First-principles data

Task: estimate the DFT (LDA) result for wurtzite GaN alloyed with Ca and Ti at 16.7% and 16.7% of the cation sites, respectively ((0001) film at +2% biaxial strain, one quasi-random Ga32Ca8Ti8N48 cell, single domain) (remark: not checked against measurements).
Answer: C11 246 GPa, C12 116 GPa, C13 105 GPa, C33 210 GPa and C44 74 GPa

Task: estimate the r²SCAN+rVV10//rev-vdW-DF2 result for H2 adsorbed on Ru(0001) precovered with 1.3 cymene per nm² (1.59 nm² cell, cymene: p-cymene) (remark: the same calculation in rev-vdW-DF2 missed its lab check on clean surfaces; an adsorbed state may be short-lived).
Answer: ΔE$_{ads}$ (negative for stable adsorption) -0.57 eV

Q: What does rev-vdW-DF2 with HSE06 band edges give for interstitial As in alpha-quartz SiO2 (P3221) (with the pure elements as reservoirs) (remark: a lower state may be missing; not checked against measurements)?
A: The defect formation energy at mid-gap is 4.81 eV and the preferred defect charge q with the electron chemical potential at mid-gap is 0.00 e.

Q: What does r²SCAN ΔSCF on r²SCAN+rVV10 geometries give for an O atom (bonded to C, and to Hf of the surface; one of 2 alike) of intact adsorbed tricarbonyl(1,3-cyclohexadiene)ruthenium on monoclinic HfO$_{2}$($\bar{1}$11) hydroxylated to 2.3 bridged and 2.3 terminal OH groups/nm² (coverage 0.76 per nm²) (remark: not checked against measurements)?
A: The core-level O 1s binding-energy shift (relative to O bonded to C in gaseous Ru(chd)(CO)3) is -0.15 eV, the initial-state part of the O 1s shift (relative to O bonded to C in gaseous Ru(chd)(CO)3) is 0.93 eV and the final-state (screening) part of the O 1s shift (relative to O bonded to C in gaseous Ru(chd)(CO)3) is -1.08 eV.

Task: estimate the a mean-field microkinetic model on RPBE//rev-vdW-DF2 (worse than guessing on published processes) result for the thermal ALD cycle TiF$_{4}$ → purge → Al(CH$_{3}$)$_{3}$ → purge for Al$_{3}$Ti on the Al-terminated (110) surface of Al$_{3}$Ti (doses: 10 Pa for 2 s then 100 Pa for 10 s, with 5 s purges) (remark: this model missed its lab check; saturation is unsure, as dense layers rebuild the surface; the cycles deposit an excess of the co-reactant's metal, with solid C favoured; the co-reactant alone keeps depositing its own metal).
Answer: net areal density of Al atoms added per cycle at 400 °C 5.3 atoms/nm² and net areal density of Ti atoms added per cycle at 400 °C 0.00 atoms/nm²

Task: estimate the transition-state theory with Eckart tunneling on r²SCAN-D4//ωB97X-D3(BJ) (ωB97X-V for some structures) result for the gas-phase ligand-exchange reaction MoOCl$_{4}$ + Zn(C$_{2}$H$_{5}$)$_{2}$ → MoO(C$_{2}$H$_{5}$)Cl$_{3}$ + Zn(C$_{2}$H$_{5}$)Cl (remark: not checked against measurements; overstated, as the saddle lies below the reactants).
Answer: decadic logarithm of the reaction rate constant in cm³ per molecule per second at 100 °C in the high-pressure limit -11.6, decadic logarithm of the reaction rate constant in cm³ per molecule per second at 200 °C in the high-pressure limit -12.4, decadic logarithm of the reaction rate constant in cm³ per molecule per second at 300 °C in the high-pressure limit -12.9 and decadic logarithm of the reaction rate constant in cm³ per molecule per second at 400 °C in the high-pressure limit -13.2

Task: estimate the r²SCAN+rVV10 result for Ge-doped t-ZrO$_{2}$ (P42/nmc, 6.25% Ge on cation sites) (clamped to the polar phase's (001) plane at -1% biaxial strain, in its own lowest orientation, one quasi-random Zr30Ge2O64 cell).
Answer: average effective coordination number of Ge 4.0, mean Ge bond length 1.795 Å, average effective coordination number of Zr 6.4, mean Zr bond length 2.137 Å, average effective coordination number of O 3.0 and mean O bond length 2.098 Å

Q: What does r²SCAN+SOC + Boltzmann transport give for cubic In3 Mg1 (#221) (remark: the same calculation in r2SCAN missed its lab check)?
A: The resistivity due to electron-phonon scattering at 295 K is 8.28 uOhm cm, the resistivity due to electron-phonon scattering at 373 K is 10.6 uOhm cm and the resistivity due to electron-phonon scattering at 673 K is 19.9 uOhm cm.

Task: estimate the optB88-vdW//rev-vdW-DF2 result for the elementary step SiCl$_{2}$N(CH$_{3}$)$_{2}$* → SiClN(CH$_{3}$)$_{2}$* + Cl* on the Si-terminated (011) surface of IrSi (axes b < a < c) (remark: the same calculation in rev-vdW-DF2 missed its lab check).
Answer: forward activation barrier from the adsorbed reactant 0.34 eV

Q: What does LAK give for SrCu (P63/mmc) (r2SCAN structure) (remark: without dispersion, so weakly bound layers or chains may lie too far apart)?
A: The ρλ along the a axis at constant λ is 19.8 ×10⁻¹⁶ Ω m², the ρ₀λ product along c (constant mean free path approximation) is 20.0 ×10⁻¹⁶ Ω m² and the resistivity-mean free path product ρλ in the constant-λ approximation (from the orientationally averaged conductivity) is 19.8 ×10⁻¹⁶ Ω m².

Q: What does hybrid DFT (HSE06) give for a Zn atom occupying an Al lattice site ($\mathrm{Zn_{Al}}$) in aluminum nitride (in its lowest form at each charge) (remark: not checked against measurements)?
A: The minimum eigenvalue of the elastic dipole tensor P(q = -1), electron chemical potential at the VBM (positive for a defect that expands the host) is 0.0 eV, the median eigenvalue of P$_{ij}$ for q = -1 and E$_{F}$ = E$_{v}$ (positive = lattice expansion) is 9.0 eV and the largest principal value of the elastic dipole tensor in charge state -1 with the Fermi level at the VBM (positive for lattice expansion) is 9.0 eV.

Task: estimate the a mean-field microkinetic model on RPBE//rev-vdW-DF2 (worse than guessing on published processes) result for thermal ALD of CuAl2 on Al-terminated θ-CuAl2(001) from [Cu(Me-amd)]2, then Al(CH3)3, then H2 (doses: 10 Pa for 2 s then 100 Pa for 10 s then 100 Pa for 10 s, with 5 s purges, Me-amd: N,N'-dimethylacetamidinate) (remark: this model missed its lab check; growth from the precursor alone may be false; the precursor already loosens a ligand as it lands; the model has no sink for the precursor's carbon, so any that stays limits growth; saturation is unsure, as dense layers rebuild the surface; no growth of CuAl2, with solid AlN favoured; that may be false, as this functional puts deposition too far uphill; the co-reactant alone keeps depositing its own metal; not yet steady).
Answer: net areal density of Al atoms added per cycle at 300 °C 0.0051 atoms/nm², net areal density of Cu atoms added per cycle at 300 °C 0.028 atoms/nm², net areal density of Al atoms added per cycle at 400 °C 0.00 atoms/nm² and net areal density of Cu atoms added per cycle at 400 °C 0.00 atoms/nm²

Q: What does PBEsol + Boltzmann transport with a constant relaxation time give for SnTaS2 (P63/mmc) (r2SCAN structure) (remark: the same calculation in r2SCAN missed its lab check on Hall coefficients for a constant mean free path; may not be converged; so anisotropic that a polycrystal's value can lie far from the mean)?
A: The ordinary Hall coefficient for B ∥ a and ω$_{cτ}$ ≪ 1 at 295 K (R$_{H}$ < 0 for electrons) is 3.13 ×10⁻¹⁰ m³/C, the 295 K low-field ordinary Hall coefficient (B along c, electrons negative, holes positive) is 0.401 ×10⁻¹⁰ m³/C and the low-field ordinary Hall constant at 295 K, averaged over field directions (positive if hole-like) is 2.22 ×10⁻¹⁰ m³/C.

Q: What does r²SCAN-D4//ωB97X-D3(BJ) give for the gas-phase dissociative electron attachment e⁻ + SnMe(OMe)3 → SnMe(OMe)2 + OCH3⁻ (remark: not checked against measurements)?
A: The thermodynamic threshold energy at 0 K is 1.58 eV.

Q: What does rev-vdW-DF2 give for the reaction Ru(Cp)* → Ru* + (Cp)* on Ru/Si-terminated CsCl-type RuSi(110)?
A: The transition-state Ru–C bond length for the bond being broken is 2.81 Å, the transition-state imaginary-mode wavenumber with immobile slab atoms, sign dropped is 53 cm⁻¹, the Q$_{ads}$^TS (Bader, net) is -0.86 e and the zero-point energy correction to the forward activation energy is -0.08 eV.

Q: What does rev-vdW-DF2 give for TiNI2 adsorbed on N/Ti-terminated TiN(100)?
A: The smallest bond length between Ti of the adsorbate and N of the surface is 2.00 Å, the shortest Ti(adsorbate)–Ti(surface) bond length is 2.75 Å, the smallest bond length between I of the adsorbate and Ti of the surface is 3.03 Å, the smallest bond length between N of the adsorbate and Ti of the surface is 1.89 Å, the internal Ti-I bond length of the adsorbate is 2.71 Å and the internal Ti-N bond length of the adsorbate is 1.72 Å.